1. β-Si3N4(0001) surface with 6.0 NH2 and 6.0 NH groups per nm², surface N atom (bonded to 2 H and 2 Si; donating 2 H bonds to N; 1.4 Å below the adsorbate-free surface's top heavy atom) beside the adsorbed product of the step N-MoF5* + N2H4 → N-MoF4(NHNH2)* + HF (earlier: MoF6 binds at N-H and loses F as HF), coverage 0.67 per nm²: r²SCAN+rVV10 (remark: the product may have lower forms) nitrogen–hydrogen bond length 1.04 Å, d_min(N–Si) 1.81 Å, largest bonded N–Si distance 1.83 Å, r(H···N) of the shortest donated H-bond 1.86 Å